We ran DFT-PBEsol on ZnCuScLu (P4/nmm, tetragonal) and found that its mean atomic volume is 18.3 Å³/atom.

We ran DFT-PBE on Eu2GdGaS5 (P-1) and found that its mean atomic volume is 24.4 Å³/atom.